Calculated properties

Within r2SCAN molecular dynamics, the recoil ejection of H from the surface of Si(110), with one H on each top Si atom, then modified (added HCl: 4.8 per nm²) (kick along the outward normal to the H atom, which has 1 H-Si bond to the surface and lies 0.81 Å below the highest atom, 1.25 nm² cell at 0 K, one trajectory after a recoil of 4.299 eV) is found to have an instantaneous restoring force experienced by H at time 1.92 fs of 2.13 eV/Å, an instantaneous restoring force experienced by H at time 4.11 fs of 2.95 eV/Å, an instantaneous restoring force experienced by H at time 6.99 fs of 1.84 eV/Å, an instantaneous restoring force experienced by H at time 11.06 fs of 0.72 eV/Å, an instantaneous restoring force experienced by H at time 18.39 fs of 0.15 eV/Å and an instantaneous restoring force experienced by H at time 25.87 fs of 0.04 eV/Å.